Relaxed structures from a DFT study of Bi on As's site in GaAlAs2 (P-4m2)

They can include metastable forms and reference structures, such as a clean host or a free molecule. Learned potentials proposed many of the starting structures, and made any amorphous part.

A periodic cell (Al12As23BiGa12), relaxed in r2SCAN:
48
Lattice="-4.0142 -8.0284 -5.6691 4.0142 -8.0284 5.6691 -8.0284 4.0142 5.6691" pbc="T T T"
Al -6.199 -6.023 -2.724
As -2.037 -12.021 -1.47
As -6.044 -8.056 -1.388
As -1.977 -8.046 -1.386
As -6.048 -3.986 -1.392
As -1.97 -3.983 -1.385
Ga -4.009 -8.021 0.002
Ga -8.042 -4.004 0.031
Ga -4.005 -4.011 -0.011
Bi 0 -14.053 1.432
As -4.025 -10.034 1.415
As -0.017 -10.016 1.41
As -8.016 -6.024 1.427
As -3.993 -6.008 1.407
As 0.006 -6.024 1.436
As -7.971 -1.989 1.428
As -3.987 -2.012 1.416
As 0.017 -2.026 1.417
Al -6.027 -10.038 2.83
Al -2.021 -10.036 2.826
Al -10.028 -5.997 2.819
Al -5.993 -5.998 2.813
Al -2.001 -6.021 2.839
Al 2.005 -6.029 2.841
Al -5.976 -2.001 2.839
Al -1.989 -2.004 2.827
Al -9.867 -1.998 2.956
As -5.99 -12.067 4.205
As 1.978 -8.064 4.194
As -5.996 -8.005 4.198
As -2.008 -8.034 4.237
As -6.016 -4.008 4.243
As -2.007 -4.01 4.237
As -6.017 -0.001 4.251
Ga -8.033 -7.905 5.555
Ga -4.015 -8.023 5.659
Ga 0.005 -8.049 5.655
Ga -8.006 -4.003 5.694
Ga -4.011 -4.019 5.664
Ga -0.001 -4.006 5.661
Ga -8.003 -0.01 5.702
Ga -4.028 -0.018 5.696
As -4.033 -6.026 7.079
As -0.05 -6.034 7.056
As -4.025 -2.026 7.103
Al -6.042 -6.049 8.472
Al -2.026 -6.042 8.479
Ga -4.019 -4.143 11.219

A periodic cell (Al12As23BiGa12, charge +2), relaxed in r2SCAN with forces of up to 0.10 eV/Å left:
48
Lattice="-4.0142 -8.0284 -5.6691 4.0142 -8.0284 5.6691 -8.0284 4.0142 5.6691" pbc="T T T"
Al -6.23 -6.021 -2.716
As -2.043 -12.023 -1.463
As -6.045 -8.053 -1.364
As -1.98 -8.046 -1.36
As -6.046 -3.976 -1.374
As -1.983 -3.964 -1.358
Ga -4.017 -12.025 -0.013
Ga -4.012 -8.005 0.006
Ga -8.034 -4.002 0.038
Ga -4.015 -4.007 0
As -0.019 -10.057 1.436
As -4.017 -10.028 1.41
As -8.015 -6.02 1.442
As -3.999 -6.003 1.425
As 0 -6.018 1.445
As -7.958 -1.977 1.438
As -3.993 -2.006 1.434
As 0.012 -1.971 1.443
Bi -0.003 -14.061 1.482
Al -6.015 -10.031 2.805
Al -2.032 -10.036 2.823
Al -10.014 -5.975 2.816
Al -5.997 -5.985 2.811
Al -2.005 -6.014 2.835
Al -5.974 -1.995 2.847
Al -2 -1.991 2.833
Al -9.833 -1.99 2.966
As -5.972 -12.056 4.211
As 1.956 -8.055 4.196
As -5.982 -8.01 4.209
As -2.002 -8.03 4.244
As -1.999 -4.005 4.244
As -6.01 -4.008 4.265
As -6.014 0.012 4.274
Ga -8.031 -7.901 5.49
Ga -0.005 -8.053 5.658
Ga -4.001 -8.016 5.654
Ga -7.999 -4.012 5.679
Ga -3.997 -4.007 5.655
Ga -8.002 0.011 5.684
Ga -4.026 -0.013 5.704
As -4.029 -6.016 7.08
As -0.059 -6.027 7.058
As -4.017 -2.027 7.109
Al -6.025 -6.056 8.459
Al -2.03 -6.046 8.467
Al -6.018 -2.005 8.486
Ga -4.019 -4.141 11.138

A periodic cell (Al12As23BiGa12, charge +2, atomic moments summing to 1.3 μB), relaxed in r2SCAN with forces of up to 0.13 eV/Å left:
48
Lattice="-4.0142 -8.0284 -5.6691 4.0142 -8.0284 5.6691 -8.0284 4.0142 5.6691" pbc="T T T"
Al -6.25 -6.029 -2.728
As -2.041 -12.023 -1.458
As -6.022 -8.063 -1.402
As -1.983 -8.062 -1.38
As -6.022 -3.991 -1.396
As -1.981 -3.988 -1.385
Ga -4.011 -8.014 0.005
Ga -8.03 -4.019 0.027
Ga -4.001 -4.031 -0.003
Bi 0.008 -14.045 1.442
As -4.026 -10.031 1.419
As -0.025 -10.007 1.441
As -8.002 -6.038 1.418
As -3.996 -6.022 1.42
As 0.006 -6.03 1.442
As -7.944 -1.994 1.422
As -3.981 -2.018 1.408
As 0.018 -2.035 1.421
Al 1.989 -10.057 2.811
Al -6.034 -10.022 2.823
Al -2.039 -10.022 2.836
Al -10.017 -5.996 2.805
Al -5.997 -5.999 2.819
Al -2.001 -6.021 2.838
Al -5.957 -2.015 2.834
Al -1.996 -2.017 2.818
Al -9.83 -2.014 2.95
As -5.985 -12.043 4.229
As -5.991 -8.013 4.233
As 1.961 -8.039 4.212
As -6.009 -4.016 4.249
As -2.008 -4.014 4.238
As -6.01 -0.003 4.241
As -2.016 -8.024 4.253
Ga -8.045 -7.849 5.533
Ga -0.017 -8.052 5.664
Ga -4.007 -8.011 5.677
Ga -8 -3.997 5.672
Ga -4.006 -4.016 5.657
Ga -0.017 -3.987 5.657
Ga -7.996 -0.031 5.673
Ga -4.026 -0.02 5.677
As -4.042 -6.011 7.091
As -0.072 -6.017 7.054
As -4.013 -2.025 7.089
Al -2.049 -6.038 8.487
Al -6.01 -2.002 8.49
Ga -4.036 -4.188 11.189

A periodic cell (Al12As23BiGa12, charge +1, atomic moments summing to 0.7 μB), relaxed in r2SCAN:
48
Lattice="-4.0142 -8.0284 -5.6691 4.0142 -8.0284 5.6691 -8.0284 4.0142 5.6691" pbc="T T T"
Al -6.21 -6.032 -2.731
As -2.042 -12.03 -1.48
As -6.04 -8.06 -1.385
As -1.978 -8.057 -1.382
As -6.043 -3.991 -1.393
As -1.972 -3.983 -1.382
Ga -4.009 -8.021 -0.003
Ga -8.033 -4.01 0.026
Ga -4.006 -4.015 -0.015
Bi 0.004 -14.063 1.445
As -4.015 -10.039 1.405
As -0.016 -10.045 1.41
As -8.011 -6.029 1.425
As -3.995 -6.011 1.404
As 0.005 -6.034 1.433
As -7.961 -1.989 1.424
As -3.985 -2.017 1.418
As 0.014 -2.013 1.422
Al -6.018 -10.042 2.807
Al -2.023 -10.045 2.817
Al -10.019 -5.996 2.806
Al -5.99 -5.997 2.802
Al -2.004 -6.023 2.828
Al -5.971 -2.005 2.833
Al -1.993 -2.005 2.825
Al -9.847 -2.006 2.951
As -5.977 -12.066 4.201
As 1.97 -8.07 4.187
As -5.984 -8.014 4.192
As -2 -8.038 4.229
As -6.008 -4.015 4.243
As -2.002 -4.016 4.233
As -6.011 -0.002 4.253
Ga -8.029 -7.914 5.506
Ga 0.004 -8.06 5.649
Ga -4.002 -8.028 5.646
Ga -8 -4.016 5.673
Ga -4.002 -4.02 5.653
Ga 0 -4.01 5.651
Ga -7.999 -0.013 5.683
Ga -4.021 -0.022 5.691
As -0.053 -6.038 7.049
As -4.028 -6.03 7.071
As -4.018 -2.032 7.097
Al -6.033 -6.063 8.454
Al -2.026 -6.051 8.467
Al -6.017 -2.02 8.489
Ga -4.015 -4.159 11.17

A periodic cell (Al24As47BiGa24, charge +1, atomic moments summing to 0.6 μB), relaxed in r2SCAN:
96
Lattice="8.0284 0 -11.3381 4.0142 12.0426 -5.6691 8.0284 4.0142 11.3381" pbc="T T T"
As 10.039 8.031 -12.757
As 10.031 12.019 -12.735
As 14.079 12.006 -12.719
Ga 12.044 8.038 -11.337
Ga 12.05 12.056 -11.323
Bi 8.046 1.996 -9.904
As 12.036 6.032 -9.913
As 8.026 6.075 -9.912
As 8.041 10.038 -9.919
As 12.047 10.041 -9.914
As 16.048 14.039 -9.925
Al 10.037 6.025 -8.503
Al 10.041 10.034 -8.499
Al 14.051 10.03 -8.499
Al 14.052 14.044 -8.5
Al 10.225 2.014 -8.369
As 6.023 8.022 -7.086
As 10.034 8.027 -7.088
As 14.041 8.025 -7.087
As 6.055 12.007 -7.121
As 10.034 12.043 -7.092
As 14.047 12.037 -7.091
As 5.997 4.044 -7.047
As 10.063 4.049 -7.043
Ga 8.029 4.011 -5.655
Ga 8.028 8.026 -5.669
Ga 12.036 8.026 -5.667
Ga 8.035 12.033 -5.66
Ga 12.039 12.05 -5.676
Ga 16.052 12.039 -5.677
Ga 12.063 4.032 -5.634
As 4.025 9.978 -4.252
As 12.026 10.045 -4.263
As 16.066 14.044 -4.252
As 4.013 2.005 -4.24
As 8.026 2.013 -4.235
As 4.014 6.011 -4.234
As 8.03 6.025 -4.241
As 12.054 6.037 -4.225
As 8.03 10.031 -4.246
As 16.054 10.034 -4.248
As 12.069 14.05 -4.248
Al 14.026 10.058 -2.866
Al 18.064 14.05 -2.85
Al 6.015 2.006 -2.827
Al 6.024 6.021 -2.827
Al 10.036 6.02 -2.83
Al 14.059 6.019 -2.835
Al 6.028 10.03 -2.837
Al 10.034 10.034 -2.836
Al 18.059 10.055 -2.845
Al 10.083 14.048 -2.825
Al 14.064 14.049 -2.839
As 14.02 3.978 -1.465
As 14.014 8.05 -1.454
As 2.032 4.017 -1.433
As 6.023 4.012 -1.416
As 10.031 4.011 -1.423
As 6.022 8.027 -1.415
As 10.023 8.028 -1.422
As 10.038 12.034 -1.42
As 14.049 12.041 -1.424
Ga 16.03 8.211 -0.112
Ga 4.026 4.027 0.015
Ga 8.028 4.012 0.003
Ga 12.035 4.004 -0.008
Ga 8.023 8.025 0.007
Ga 12.02 8.044 -0.003
Ga 8.05 12.014 0.026
Ga 12.04 12.04 -0.007
Ga 16.053 12.079 -0.017
As 4.085 2.007 1.42
As 8.002 6.018 1.421
As 11.977 6.02 1.406
As 8.039 10.018 1.442
As 12.04 10.039 1.422
As 12.045 14.044 1.416
Al 6.009 6.02 2.84
Al 9.989 6.019 2.836
Al 10.039 10.02 2.844
Al 14.034 10.04 2.831
Al 10.02 14.018 2.807
Al 14.057 14.026 2.813
Al 13.848 6.045 2.951
As 10.033 4.008 4.247
As 10.034 12.028 4.247
As 6.021 4.015 4.253
As 10.029 8.019 4.255
Ga 12.033 15.904 5.552
Ga 8.025 4.012 5.67
Ga 12.018 4.017 5.682
Ga 8.015 8.028 5.668
Ga 12.01 8.031 5.697
Ga 12.035 12.009 5.662
As 8.031 6.021 7.087
Al 10.024 6.011 8.502

A periodic cell (Al24As47BiGa24), relaxed in r2SCAN:
96
Lattice="8.0284 0 -11.3381 4.0142 12.0426 -5.6691 8.0284 4.0142 11.3381" pbc="T T T"
As 10.034 8.037 -12.765
As 10.01 12.02 -12.726
As 14.074 12.01 -12.726
Ga 12.039 8.034 -11.344
Ga 8.012 12.031 -11.312
Ga 12.041 12.046 -11.333
Bi 8.032 2.005 -9.904
As 12.036 6.025 -9.921
As 8.029 6.069 -9.919
As 8.032 10.031 -9.91
As 12.045 10.035 -9.915
As 16.049 14.036 -9.928
Al 10.036 6.024 -8.507
Al 10.04 10.037 -8.501
Al 14.05 10.032 -8.501
Al 10.21 2.006 -8.386
As 5.992 4.04 -7.053
As 10.061 4.043 -7.051
As 6.02 8.02 -7.097
As 10.034 8.028 -7.091
As 14.042 8.027 -7.088
As 6.043 12.018 -7.128
As 10.031 12.047 -7.094
As 14.049 12.044 -7.096
Ga 8.025 4.008 -5.663
Ga 8.025 8.028 -5.675
Ga 12.037 8.026 -5.667
Ga 8.025 12.035 -5.669
Ga 16.056 12.038 -5.677
Ga 12.038 12.051 -5.681
Ga 3.993 4.021 -5.639
Ga 12.058 4.033 -5.636
As 4.014 9.988 -4.254
As 12.027 10.046 -4.266
As 16.063 14.048 -4.256
As 12.072 14.05 -4.25
As 4.008 2.005 -4.241
As 8.024 2.006 -4.243
As 4.018 6.023 -4.241
As 8.032 6.023 -4.249
As 12.053 6.036 -4.224
As 8.031 10.032 -4.248
As 16.052 10.039 -4.249
Al 14.029 10.057 -2.862
Al 6.014 2.01 -2.834
Al 10.036 2.007 -2.838
Al 6.027 6.021 -2.834
Al 10.035 6.023 -2.831
Al 14.063 6.029 -2.828
Al 6.023 10.032 -2.843
Al 10.036 10.038 -2.835
Al 10.079 14.051 -2.832
Al 14.067 14.056 -2.833
Al 18.063 14.053 -2.842
As 2.027 4.041 -1.455
As 14.023 3.989 -1.461
As 14.021 8.062 -1.457
As 6.02 4.015 -1.422
As 10.032 4.013 -1.425
As 6.02 8.029 -1.424
As 10.029 8.03 -1.422
As 10.039 12.041 -1.42
As 14.051 12.048 -1.427
Ga 16.051 8.173 -0.101
Ga 4.012 4.019 0
Ga 8.025 4.013 -0.001
Ga 12.039 4.011 -0.005
Ga 8.022 8.022 0
Ga 12.035 8.037 -0.001
Ga 8.045 12.009 0.023
Ga 12.046 12.038 -0.005
Ga 16.058 12.07 -0.007
As 4.077 2.006 1.418
As 7.996 6.017 1.42
As 11.979 6.022 1.414
As 8.039 10.012 1.442
As 12.038 10.035 1.423
As 12.04 14.043 1.417
Al 6.003 6.019 2.841
Al 9.992 6.019 2.835
Al 10.041 10.022 2.849
Al 14.045 10.031 2.827
Al 10.02 14.029 2.812
Al 14.057 14.028 2.817
Al 13.879 6.023 2.945
As 10.037 12.037 4.244
As 6.021 4.013 4.255
As 10.034 4.017 4.252
As 10.031 8.019 4.258
Ga 12.039 15.915 5.565
Ga 8.029 4.013 5.671
Ga 8.02 8.032 5.67
Ga 12.045 12.013 5.662
As 8.03 6.023 7.09
Al 10.03 6.023 8.504
Al 10.043 10.057 8.487

A periodic cell (Al12As23BiGa12, charge +1, net moment 1 μB), relaxed in HSE06:
48
Lattice="-4.0142 -8.0284 -5.6691 4.0142 -8.0284 5.6691 -8.0284 4.0142 5.6691" pbc="T T T"
Al -6.199 -6.03 -2.728
As -2.045 -12.037 -1.478
As -6.041 -8.061 -1.388
As -1.976 -8.053 -1.387
As -6.037 -3.99 -1.395
As -1.981 -3.988 -1.385
Ga -4.009 -8.018 -0.004
Ga -8.032 -4.009 0.021
Ga -4.008 -4.021 -0.005
As -0.009 -10.052 1.424
As -4.017 -10.038 1.399
As -8.015 -6.024 1.42
As -3.994 -6.019 1.411
As 0.004 -6.028 1.422
As -7.963 -1.997 1.425
As -3.99 -2.011 1.412
As 0.013 -2.007 1.432
Bi 0.003 -14.053 1.459
Al -6.017 -10.043 2.804
Al -2.028 -10.045 2.817
Al -10.014 -5.998 2.812
Al -5.996 -6 2.802
Al -2 -6.025 2.829
Al -5.973 -2.007 2.833
Al -2.004 -2.008 2.828
Al -9.852 -2.006 2.944
As -5.98 -12.067 4.198
As 1.971 -8.062 4.191
As -5.98 -8.018 4.19
As -2.005 -8.04 4.229
As -6.011 -4.018 4.241
As -2 -4.019 4.233
As -6.007 -0.003 4.251
Ga -8.026 -7.902 5.493
Ga -0.002 -8.052 5.65
Ga -4.003 -8.031 5.654
Ga -7.999 -4.022 5.673
Ga -4.004 -4.018 5.651
Ga -0.003 -4.014 5.658
Ga -8.001 -0.003 5.673
Ga -4.02 -0.021 5.694
As -4.023 -6.027 7.068
As -0.044 -6.039 7.059
As -4.016 -2.032 7.093
Al -6.019 -6.06 8.461
Al -2.024 -6.053 8.466
Al -6.018 -2.021 8.48
Ga -4.013 -4.163 11.165

A periodic cell (Al12As23BiGa12), relaxed in HSE06 with forces of up to 0.12 eV/Å left:
48
Lattice="-4.0142 -8.0284 -5.6691 4.0142 -8.0284 5.6691 -8.0284 4.0142 5.6691" pbc="T T T"
Al -6.199 -6.023 -2.724
As -2.037 -12.021 -1.47
As -6.044 -8.056 -1.388
As -1.977 -8.046 -1.386
As -6.048 -3.986 -1.392
As -1.97 -3.983 -1.385
Ga -4.009 -8.021 0.002
Ga -8.042 -4.004 0.031
Ga -4.005 -4.011 -0.011
Bi 0 -14.053 1.432
As -4.025 -10.034 1.415
As -0.017 -10.016 1.41
As -8.016 -6.024 1.427
As -3.993 -6.008 1.407
As 0.006 -6.024 1.436
As -7.971 -1.989 1.428
As -3.987 -2.012 1.416
As 0.017 -2.026 1.417
Al -6.027 -10.038 2.83
Al -2.021 -10.036 2.826
Al -10.028 -5.997 2.819
Al -5.993 -5.998 2.813
Al -2.001 -6.021 2.839
Al 2.005 -6.029 2.841
Al -5.976 -2.001 2.839
Al -1.989 -2.004 2.827
Al -9.867 -1.998 2.956
As -5.99 -12.067 4.205
As 1.978 -8.064 4.194
As -5.996 -8.005 4.198
As -2.008 -8.034 4.237
As -6.016 -4.008 4.243
As -2.007 -4.01 4.237
As -6.017 -0.001 4.251
Ga -8.033 -7.905 5.555
Ga -4.015 -8.023 5.659
Ga 0.005 -8.049 5.655
Ga -8.006 -4.003 5.694
Ga -4.011 -4.019 5.664
Ga -0.001 -4.006 5.661
Ga -8.003 -0.01 5.702
Ga -4.028 -0.018 5.696
As -4.033 -6.026 7.079
As -0.05 -6.034 7.056
As -4.025 -2.026 7.103
Al -6.042 -6.049 8.472
Al -2.026 -6.042 8.479
Ga -4.019 -4.143 11.219

A periodic cell (Al12As23BiGa12, charge +2, net moment 2 μB), relaxed in HSE06:
48
Lattice="-4.0142 -8.0284 -5.6691 4.0142 -8.0284 5.6691 -8.0284 4.0142 5.6691" pbc="T T T"
Al -6.262 -6.033 -2.728
As -2.046 -12.028 -1.459
As -6.016 -8.063 -1.408
As -1.983 -8.063 -1.38
As -6.013 -3.996 -1.405
As -1.986 -3.992 -1.389
Ga -4.01 -8.011 0.008
Ga -8.027 -4.021 0.022
Ga -4 -4.034 0.008
As -4.023 -10.03 1.416
As -8.003 -6.035 1.417
As -4 -6.025 1.428
As 0.004 -6.026 1.438
As -7.939 -1.999 1.418
As -3.986 -2.013 1.407
As 0.015 -2.04 1.434
Bi 0.024 -14.039 1.456
As -0.021 -10.008 1.454
Al -6.032 -10.021 2.815
Al -2.043 -10.019 2.837
Al -10.012 -5.996 2.808
Al -6.002 -5.999 2.823
Al -2.001 -6.019 2.838
Al -5.958 -2.017 2.836
Al -2.006 -2.021 2.822
Al -9.816 -2.017 2.951
As -5.989 -12.036 4.229
As -5.991 -8.02 4.234
As -2.019 -8.022 4.248
As 1.958 -8.034 4.213
As -2.009 -4.015 4.239
As -6.006 -0.004 4.241
As -6.01 -4.017 4.25
Ga -8.048 -7.823 5.518
Ga -8.054 3.814 5.511
Ga -4.004 -8.013 5.679
Ga -0.025 -8.049 5.665
Ga -7.998 -3.997 5.671
Ga -4.007 -4.012 5.657
Ga -0.022 -3.989 5.66
Ga -7.996 -0.028 5.665
Ga -4.022 -0.015 5.678
As -4.039 -6.01 7.086
As -0.078 -6.016 7.058
As -4.011 -2.021 7.085
Al -6.027 -6.043 8.483
Al -2.054 -6.04 8.491
Al -6.01 -2.002 8.482

A periodic cell (Al12As23BiGa12, charge +2), relaxed in HSE06 with forces of up to 0.15 eV/Å left:
48
Lattice="-4.0142 -8.0284 -5.6691 4.0142 -8.0284 5.6691 -8.0284 4.0142 5.6691" pbc="T T T"
Al -6.22 -6.028 -2.715
As -2.061 -12.03 -1.472
As -6.048 -8.059 -1.367
As -1.98 -8.054 -1.364
As -6.049 -3.981 -1.373
As -1.982 -3.972 -1.361
Ga -4.014 -8.013 0.003
Ga -8.036 -4.009 0.033
Ga -4.016 -4.012 -0.001
As -0.018 -10.073 1.443
As -4.019 -10.034 1.408
As -8.015 -6.023 1.437
As -4 -6.011 1.414
As -0.003 -6.025 1.443
As -7.965 -1.985 1.433
As -3.997 -2.008 1.431
Bi 0.013 -14.043 1.479
As 0.008 -1.967 1.453
Al -6.021 -10.035 2.797
Al -2.041 -10.044 2.828
Al -10.008 -5.984 2.817
Al -5.996 -5.993 2.802
Al -2.012 -6.019 2.834
Al -5.981 -2.005 2.841
Al -2.013 -1.999 2.84
Al -9.832 -2.002 2.963
As -5.978 -12.054 4.209
As 1.955 -8.055 4.199
As -5.98 -8.015 4.199
As -2.004 -8.033 4.241
As -2.001 -4.015 4.244
As -6.008 -4.018 4.256
As -6.01 0.004 4.268
Ga -8.032 -7.89 5.453
Ga -0.011 -8.053 5.661
Ga -4.004 -8.023 5.655
Ga -7.996 -4.018 5.668
Ga -4.002 -4.012 5.655
Ga -0.011 -4.007 5.666
Ga -7.998 0.006 5.674
Ga -4.022 -0.015 5.702
As -4.025 -6.021 7.079
As -0.059 -6.033 7.069
As -4.021 -2.029 7.101
Al -6.016 -6.062 8.462
Al -2.03 -6.052 8.471
Al -6.016 -2.013 8.48
Ga -4.015 -4.167 11.122

A periodic cell (Al12As23BiGa12, charge +1, net moment 1 μB), relaxed in DD-RSH-CAM:
48
Lattice="-4.0142 -8.0284 -5.6691 4.0142 -8.0284 5.6691 -8.0284 4.0142 5.6691" pbc="T T T"
Al -6.204 -6.031 -2.727
As -2.045 -12.037 -1.485
As -6.039 -8.062 -1.392
As -1.978 -8.054 -1.392
As -6.04 -3.989 -1.4
As -1.979 -3.987 -1.389
Ga -4.008 -8.02 -0.003
Ga -8.032 -4.01 0.024
Ga -4.009 -4.019 -0.008
As -0.011 -10.052 1.428
As -4.017 -10.039 1.407
As -8.014 -6.027 1.429
As -3.994 -6.017 1.413
As 0.003 -6.03 1.431
As -7.961 -1.994 1.428
As -3.99 -2.014 1.42
As 0.013 -2.004 1.436
Bi 0.003 -14.054 1.465
Al -6.018 -10.044 2.804
Al -2.028 -10.045 2.818
Al -10.015 -5.998 2.812
Al -5.994 -5.999 2.802
Al -2.002 -6.026 2.83
Al -5.973 -2.007 2.834
Al -2.001 -2.007 2.829
Al -9.847 -2.005 2.947
As -5.976 -12.067 4.193
As 1.967 -8.062 4.183
As -5.979 -8.017 4.183
As -2.003 -8.04 4.225
As -6.009 -4.017 4.237
As -2.001 -4.019 4.227
As -6.01 -0.003 4.245
Ga -8.026 -7.901 5.49
Ga -0.001 -8.055 5.652
Ga -4.003 -8.029 5.652
Ga -7.999 -4.022 5.672
Ga -4.003 -4.02 5.652
Ga -0.003 -4.012 5.656
Ga -8 -0.003 5.676
Ga -4.022 -0.02 5.692
As -4.024 -6.029 7.076
As -0.046 -6.038 7.06
As -4.016 -2.031 7.096
Al -6.021 -6.061 8.461
Al -2.023 -6.053 8.466
Al -6.017 -2.02 8.48
Ga -4.014 -4.163 11.16

A periodic cell (Al12As23BiGa12), relaxed in DD-RSH-CAM:
48
Lattice="-4.0142 -8.0284 -5.6691 4.0142 -8.0284 5.6691 -8.0284 4.0142 5.6691" pbc="T T T"
Al -6.198 -6.024 -2.724
As -2.039 -12.022 -1.478
As -6.046 -8.057 -1.396
As -1.975 -8.047 -1.393
As -6.046 -3.987 -1.399
As -1.973 -3.984 -1.393
Ga -4.015 -12.036 -0.004
Ga -4.01 -8.017 0
Ga -8.043 -4.001 0.029
Ga -4.005 -4.013 -0.007
Bi -0.001 -14.05 1.435
As -4.025 -10.031 1.419
As -0.017 -10.018 1.42
As -8.016 -6.021 1.431
As -3.993 -6.01 1.418
As 0.006 -6.021 1.44
As -7.971 -1.991 1.439
As -3.987 -2.009 1.42
As 0.017 -2.028 1.427
Al -6.025 -10.038 2.83
Al -2.023 -10.037 2.825
Al -10.026 -5.997 2.819
Al -5.994 -5.998 2.813
Al -1.999 -6.021 2.839
Al 2.003 -6.03 2.84
Al -5.974 -2.001 2.838
Al -1.991 -2.005 2.827
Al -9.869 -1.999 2.956
As -5.992 -12.068 4.196
As 1.98 -8.065 4.187
As -5.994 -8.005 4.191
As -2.01 -8.034 4.229
As -6.018 -4.008 4.235
As -2.005 -4.011 4.231
As -6.014 -0.001 4.244
Ga -8.034 -7.901 5.552
Ga -4.014 -8.025 5.663
Ga 0.004 -8.046 5.653
Ga -8.005 -4.005 5.697
Ga -4.012 -4.015 5.662
Ga -8.004 -0.007 5.699
Ga -4.027 -0.021 5.7
As -4.033 -6.023 7.083
As -0.05 -6.036 7.066
As -4.025 -2.028 7.113
Al -6.04 -6.049 8.471
Al -2.027 -6.043 8.479
Ga -4.019 -4.145 11.223

A periodic cell (Al12As23BiGa12, charge +2, net moment 2 μB), relaxed in DD-RSH-CAM:
48
Lattice="-4.0142 -8.0284 -5.6691 4.0142 -8.0284 5.6691 -8.0284 4.0142 5.6691" pbc="T T T"
Al -6.265 -6.033 -2.728
As -2.046 -12.028 -1.465
As -6.015 -8.063 -1.413
As -1.984 -8.064 -1.385
As -6.015 -3.995 -1.41
As -1.984 -3.992 -1.393
Ga -4.01 -8.013 0.009
Ga -8.027 -4.022 0.025
Ga -4.001 -4.033 0.005
As -4.024 -10.032 1.424
As -8.002 -6.038 1.425
As -3.999 -6.024 1.431
As 0.004 -6.028 1.447
As -7.937 -1.997 1.421
As -3.985 -2.016 1.414
As 0.015 -2.036 1.438
Bi 0.022 -14.041 1.463
As -0.023 -10.007 1.46
Al -6.034 -10.021 2.816
Al -2.043 -10.019 2.839
Al -10.013 -5.996 2.808
Al -6 -5.999 2.823
Al -2.003 -6.019 2.839
Al -5.957 -2.017 2.836
Al -2.003 -2.021 2.822
Al -9.813 -2.018 2.952
As -5.985 -12.036 4.223
As -5.99 -8.02 4.227
As -2.017 -8.022 4.245
As 1.955 -8.033 4.206
As -6.009 -4.017 4.245
As -2.01 -4.016 4.233
As -6.008 -0.004 4.234
Ga -8.048 -7.823 5.516
Ga -8.053 3.816 5.507
Ga -0.023 -8.051 5.666
Ga -4.005 -8.011 5.679
Ga -7.998 -3.997 5.671
Ga -4.006 -4.014 5.658
Ga -0.022 -3.987 5.659
Ga -7.995 -0.029 5.668
Ga -4.023 -0.014 5.676
As -4.04 -6.011 7.095
As -0.08 -6.015 7.059
As -4.012 -2.02 7.088
Al -6.03 -6.043 8.484
Al -2.054 -6.039 8.491
Al -6.008 -2.001 8.483

A periodic cell (Al12As23BiGa12, charge +2), relaxed in DD-RSH-CAM with forces of up to 0.15 eV/Å left:
48
Lattice="-4.0142 -8.0284 -5.6691 4.0142 -8.0284 5.6691 -8.0284 4.0142 5.6691" pbc="T T T"
Al -6.223 -6.028 -2.714
As -2.063 -12.031 -1.48
As -6.048 -8.06 -1.372
As -1.978 -8.055 -1.369
As -6.05 -3.981 -1.378
As -1.981 -3.971 -1.366
Ga -4.014 -8.013 0.002
Ga -8.037 -4.009 0.035
Ga -4.016 -4.013 -0.003
As -4.02 -10.033 1.413
As -8.015 -6.024 1.443
As -4 -6.01 1.419
As -0.003 -6.025 1.448
As -7.962 -1.985 1.44
As -3.996 -2.009 1.437
Bi 0.014 -14.043 1.486
As -0.019 -10.077 1.451
As 0.008 -1.964 1.46
Al -6.02 -10.035 2.797
Al -2.042 -10.044 2.828
Al -10.007 -5.984 2.817
Al -5.995 -5.993 2.802
Al -2.012 -6.019 2.834
Al -5.979 -2.005 2.843
Al -2.011 -1.999 2.839
Al -9.829 -2.002 2.966
As -5.975 -12.054 4.202
As 1.953 -8.055 4.192
As -5.979 -8.015 4.192
As -2.005 -8.033 4.236
As -2.001 -4.015 4.237
As -6.008 -4.018 4.25
As -6.01 0.005 4.262
Ga -8.032 -7.89 5.45
Ga -0.011 -8.054 5.66
Ga -4.004 -8.023 5.656
Ga -7.995 -4.02 5.671
Ga -4.001 -4.012 5.655
Ga -0.011 -4.007 5.666
Ga -7.997 0.008 5.676
Ga -4.022 -0.016 5.703
As -4.026 -6.021 7.085
As -0.061 -6.033 7.073
As -4.021 -2.03 7.108
Al -6.018 -6.063 8.462
Al -2.031 -6.052 8.471
Al -6.018 -2.013 8.479
Ga -4.015 -4.165 11.12
